Calculated properties

Q: What does DFT (r2SCAN) give for the (110) surface of BeCdO2 (I-42d) (6.5 Å film)?
A: The surface energy is 1.1 J/m2.

Task: estimate the r2SCAN+rVV10 result for a SrAgO2(110) slab (C2/m) (14.3 Å film).
Answer: work function φ 5.4 eV

Task: estimate the DFT (r2SCAN) result for V_Ir (q = 0) in Zr3Ir2RhAl3 (P31m) (27-atom cell).
Answer: average outward movement of the atoms coordinating the defect site 0.017 Å and maximum host-atom displacement Δr_max 0.094 Å

Q: What does DFT (PBEsol) give for a (100) thin film of Ta7Mo (about 9 Å thick ({110} on the underlying cubic axes), with Mn for the outermost Mo)?
A: The N(E) within ~0.2 eV of EF is 1.129 states/eV per atom.